At the HSE06+BSE level, cubic ZrMnF6 [Fm-3m, No. 225] (-0.5% equibiaxial strain in (001)) shows a ground-state direct-exciton binding energy of 1.837 eV and an index of refraction at 589 nm (excitons included) of 1.444.
According to HSE06+BSE, MgGeF4 [Amm2] has a ground-state direct-exciton binding energy of 1.012 eV, a first bright exciton energy EX of 4.812 eV and an index of refraction at 589 nm (excitons included) of 1.870.
According to HSE06+BSE, NaYAs2O7 [C2] (+1% uniaxial strain along [100]) has a ground-state direct-exciton binding energy of 1.210 eV, a first bright exciton energy EX of 4.674 eV and an index of refraction at 589 nm (excitons included) of 1.805.
According to HSE06+BSE, orthorhombic HgI2 [Cmc21, No. 36] has a ground-state direct-exciton binding energy of 0.802 eV, a first bright exciton energy EX of 2.813 eV and an index of refraction at 589 nm (excitons included) of 2.419. Experimentally, HgI2 (P42/nmc) has a refractive index of 2.7 (at 589 nm, higher of two listed values). Experimentally, HgI2 (red tetragonal, P42/nmc) has an exciton binding energy of 0.029 eV (single crystal, absorption spectrum exciton series).
According to HSE06+BSE, monoclinic TeO2 [C2, No. 5] (-1.5% equibiaxial strain in (100)) has a ground-state direct-exciton binding energy of 0.436 eV, a first bright exciton energy EX of 3.961 eV and an index of refraction at 589 nm (excitons included) of 2.402. Experimentally, unstrained TeO2 (phase not stated) has a refractive index of 2.26 (single crystal, at 630 nm, anomalous Bragg diffraction geometry).
At the G0W0+BSE level, orthorhombic ZrBaF6 [Cmme, No. 67] (+3% equibiaxial strain in (001)) shows a ground-state direct-exciton binding energy of 2.359 eV, a first bright exciton energy EX of 8.977 eV and an index of refraction at 589 nm (excitons included) of 1.540.
At the HSE06+BSE level, BaPb2F6 [Immm] (at 2.5 GPa) shows a ground-state direct-exciton binding energy of 1.042 eV, a first bright exciton energy EX of 5.215 eV and an index of refraction at 589 nm (excitons included) of 1.889.
At the HSE06+BSE level, trigonal Mo2InKO8 [P-3m1, No. 164] shows a ground-state direct-exciton binding energy of 2.372 eV, a first bright exciton energy EX of 3.938 eV and an index of refraction at 589 nm (excitons included) of 1.850.
At the HSE06+BSE level, cubic NbAlSr2O6 [Fm-3m, No. 225] (+1% biaxial (110) strain at constant perpendicular cell length) shows a ground-state direct-exciton binding energy of 0.725 eV and an index of refraction at 589 nm (excitons included) of 2.198.
According to HSE06+BSE, monoclinic Ta2O5 [C2/m, No. 12] (-2% equibiaxial strain in (100)) has a ground-state direct-exciton binding energy of 0.743 eV, a first bright exciton energy EX of 3.633 eV and an index of refraction at 589 nm (excitons included) of 2.176. Measurements on unstrained Ta2O5 (phase not stated) find a refractive index of 2.24 (single crystal, at 514.5 nm).
At the HSE06+BSE level, orthorhombic SrO2 [Immm, No. 71] shows a ground-state direct-exciton binding energy of 2.005 eV.
According to G0W0+BSE, monoclinic CaN2Cl2 [C2/m, No. 12] (+1.6% equibiaxial strain in (001)) (remark: doubtful: the result may have an error that comes from the set-up or the analysis) has a ground-state direct-exciton binding energy of 3.821 eV.
At the HSE06+BSE level, alpha-MgCl2 shows a ground-state direct-exciton binding energy of 0.623 eV, a first bright exciton energy EX of 6.428 eV and an index of refraction at 589 nm (excitons included) of 1.827. In the lab, it shows a refractive index of 1.675 (at 589 nm).
According to HSE06+BSE, CsRbCaCl4 [I4mm] (+2.4% biaxial strain in the (001) plane, other dimensions held) has a ground-state direct-exciton binding energy of 1.114 eV, a first bright exciton energy EX of 5.159 eV and an index of refraction at 589 nm (excitons included) of 1.730.
According to HSE06+BSE, monoclinic YBO3 [P21/m, No. 11] has a ground-state direct-exciton binding energy of 0.881 eV and an index of refraction at 589 nm (excitons included) of 1.947.
According to HSE06+BSE, monoclinic TlCl2Br [Cm, No. 8] has a ground-state direct-exciton binding energy of 0.847 eV and a first bright exciton energy EX of 2.250 eV.